DFT results

Task: estimate the r2SCAN+rVV10 result for S on the Br site (S_Br) (2-fold site) in Br3PbTl in Cmcm, No. 63 (1 out of 18) (remark: doubtful: it includes the strain energy of another functional's geometry).
Answer: substitutional energy 2.47 eV

Q: What does HISS give for HfIn2O7Si in Cm, No. 8?
A: The calculated E_gap is 5.40 eV.